## NaFeSn2O6 (C2/c)
MACE-MPA-0 (machine-learned potential) results
remark: not the ground state
arithmetic mean of the Voigt and Reuss shear moduli: 26.74 GPa
E_Hill: 71.31 GPa
VRH Poisson's ratio: 0.333
polycrystalline longitudinal elastic wave velocity vl: 4.738 km/s
speed of sound (shear waves, polycrystal): 2.369 km/s
elastic-constant Debye temperature TD: 325.5 K

## PbSn3S4 (R-3m)
DFT (PBE) results
arithmetic mean of the Voigt and Reuss shear moduli: 31.86 GPa
E_Hill: 79.72 GPa
elastic stiffness coefficient c11: 93.50 GPa
elastic stiffness coefficient c12: 27.54 GPa
elastic stiffness coefficient c13: 39.21 GPa
elastic stiffness coefficient c33: 81.76 GPa

## zinc(II) oxide (F-43m)
LDA+U results
arithmetic mean of the Voigt and Reuss shear moduli: 49.03 GPa
E_Hill: 134.0 GPa
elastic stiffness coefficient c11: 198.2 GPa
elastic stiffness coefficient c12: 152.0 GPa
elastic stiffness coefficient c44: 80.68 GPa
expt.: ZnO (P63mc): shear modulus 46 GPa (polycrystal, 298 K); ZnO (wurtzite, P63mc): Young's modulus 126 GPa (single crystal, average computed from measured stiffnesses)

## CuMnSe2 (P3m1)
PET-OMat-S (machine-learned potential) results
arithmetic mean of the Voigt and Reuss shear moduli: 7.14 GPa
E_Hill: 20.59 GPa
elastic stiffness coefficient c11: 76.04 GPa
elastic stiffness coefficient c12: 54.83 GPa
elastic stiffness coefficient c13: 44.49 GPa
elastic stiffness coefficient c33: 95.81 GPa

## Sc3AlO6 (R3)
SevenNet-l3i5 (machine-learned potential) results
arithmetic mean of the Voigt and Reuss shear moduli: 83.72 GPa
E_Hill: 217.0 GPa
elastic stiffness coefficient c11: 318.6 GPa
elastic stiffness coefficient c12: 151.6 GPa
elastic stiffness coefficient c13: 107.8 GPa
elastic stiffness coefficient c33: 249.8 GPa

## CdI2-type tin(IV) selenide
rev-vdW-DF2 results
arithmetic mean of the Voigt and Reuss shear moduli: 18.15 GPa
E_Hill: 45.84 GPa
elastic stiffness coefficient c11: 97.96 GPa
elastic stiffness coefficient c12: 27.51 GPa
elastic stiffness coefficient c13: 16.98 GPa

## GaAlPSb (P3m1)
DFT (LDA) results
arithmetic mean of the Voigt and Reuss shear moduli: 38.35 GPa
E_Hill: 97.18 GPa
elastic stiffness coefficient c11: 128.2 GPa
elastic stiffness coefficient c12: 46.27 GPa
elastic stiffness coefficient c13: 32.41 GPa

## CoNiCu2 (P4mm)
SevenNet-l3i5 (machine-learned potential) results
arithmetic mean of the Voigt and Reuss shear moduli: 71.06 GPa
E_Hill: 190.5 GPa
elastic stiffness coefficient c11: 314.0 GPa
elastic stiffness coefficient c12: 106.0 GPa
elastic stiffness coefficient c13: 167.1 GPa
elastic stiffness coefficient c33: 291.4 GPa

## ThCo2Ge2 (P4/nmm)
SevenNet-0 (machine-learned potential) results
arithmetic mean of the Voigt and Reuss shear moduli: 26.95 GPa
E_Hill: 75.99 GPa
elastic stiffness coefficient c11: 176.5 GPa
elastic stiffness coefficient c12: 105.7 GPa
elastic stiffness coefficient c13: 133.4 GPa
elastic stiffness coefficient c33: 167.8 GPa

## GeTi2O6 (C2)
MACE-MPA-0+D3(BJ) (machine-learned potential) results
arithmetic mean of the Voigt and Reuss shear moduli: 16.33 GPa
E_Hill: 35.30 GPa
VRH Poisson's ratio: 0.081
polycrystalline longitudinal elastic wave velocity vl: 3.489 km/s
speed of sound (shear waves, polycrystal): 2.356 km/s
elastic-constant Debye temperature TD: 300.2 K

## Cu2AlGaO4 (P-3m1)
DFT (PBE) results
arithmetic mean of the Voigt and Reuss shear moduli: 67.86 GPa
E_Hill: 178.2 GPa
elastic stiffness coefficient c11: 250.5 GPa
elastic stiffness coefficient c12: 77.40 GPa
elastic stiffness coefficient c13: 88.41 GPa

## Hg4MgSeTe4 (I-4)
SevenNet-l3i5 (machine-learned potential) results
arithmetic mean of the Voigt and Reuss shear moduli: 12.14 GPa
E_Hill: 32.73 GPa
elastic stiffness coefficient c11: 48.69 GPa
elastic stiffness coefficient c12: 27.32 GPa
elastic stiffness coefficient c13: 31.29 GPa
elastic stiffness coefficient c33: 45.16 GPa

## PbMgSeTe (R3m)
MACE-MPA-0 (machine-learned potential) results
arithmetic mean of the Voigt and Reuss shear moduli: 21.26 GPa
E_Hill: 54.60 GPa
elastic stiffness coefficient c11: 69.12 GPa
elastic stiffness coefficient c12: 29.22 GPa
elastic stiffness coefficient c13: 29.98 GPa
elastic stiffness coefficient c33: 62.96 GPa

## MnFePtNi (P4mm)
MACE-MPA-0 (machine-learned potential) results
arithmetic mean of the Voigt and Reuss shear moduli: 80.74 GPa
E_Hill: 210.4 GPa
elastic stiffness coefficient c11: 274.1 GPa
elastic stiffness coefficient c12: 75.17 GPa
elastic stiffness coefficient c13: 165.7 GPa
elastic stiffness coefficient c33: 277.6 GPa

## NaCu2 (Fd-3m), with the lattice vectors of NaAg2
MACE-MPA-0 (machine-learned potential) results
arithmetic mean of the Voigt and Reuss shear moduli: 11.42 GPa
E_Hill: 24.75 GPa
elastic stiffness coefficient c11: 23.48 GPa
elastic stiffness coefficient c12: 3.11 GPa
elastic stiffness coefficient c44: 12.33 GPa
VRH Poisson's ratio: 0.083

## L12 HfAl3 (Pm-3m)
MACE-MPA-0 (machine-learned potential) results
arithmetic mean of the Voigt and Reuss shear moduli: 68.28 GPa
E_Hill: 171.3 GPa
elastic stiffness coefficient c11: 182.6 GPa
elastic stiffness coefficient c12: 83.18 GPa
elastic stiffness coefficient c44: 84.44 GPa
VRH Poisson's ratio: 0.255